Computed values

According to MACE-MPA-0 (machine-learned potential), the titanium nickel silicide TiNi2Si6 in Immm, orthorhombic has a lowest zone-centre optic mode frequency (negative when imaginary) of 98.42 cm⁻¹.
At the SevenNet-l3i5 (machine-learned potential) level, Ca8Hg6AlCd in Cmmm shows a lowest zone-centre optic mode frequency (negative when imaginary) of 28.72 cm⁻¹.